With r²SCAN, we obtain for Mn4RuV5 (#123) an average V Bader charge of 0.70 e, an average Mn Bader charge of -0.56 e and an average Ru Bader charge of -1.24 e.

Calculations on AgAu5 (#123) with r²SCAN yield an average Ag Bader charge of 0.23 e and an average Au Bader charge of -0.05 e.